DFT results

| formula | system | method | remark | initial-state In 1s binding energy relative to the average for indium in the defect-free film [eV] | initial-state In 1s core-level shift (CLS) from the same atom's binding energy in the pristine structure [eV] |
|---|---|---|---|---|---|
| amorphous In-Zn mixed oxide with a molar In-to-Zn ratio of 2:1 | In atom (bonded to 5 O; 3.93 Å from the defect) at interstitial H (charge -1; as a hydroxyl; nearest metals Zn at 2.5 Å, Zn at 2.6 Å, Zn at 2.6 Å, In at 2.7 Å and In at 2.8 Å) | r²SCAN | not checked against measurements; a learned potential made the glass; it may ionize in a larger cell; metals trap two of the electrons, and in HSE06 such forms are almost never as stable as charge +1; without the cell's charged background, about 0.2 eV higher per unit of positive charge; with the core hole its sign may differ | 0.31 | 0.00 |
| amorphous In-Ga mixed oxide with a molar In-to-Ga ratio of 3:1 | In atom (bonded to 6 O; to 7 O without the defect; 2.59 Å from the defect) at an O vacancy (charge +2; the missing O was bonded to 2 In and 2 Ga; nearest metals Ga at 2.0 Å, Ga at 2.1 Å, In at 2.6 Å, In at 2.7 Å and In at 3.6 Å) | r²SCAN | not checked against measurements; a learned potential made the glass; without the cell's charged background, about 0.2 eV higher per unit of positive charge; with the core hole its sign may differ | -0.37 | -0.05 |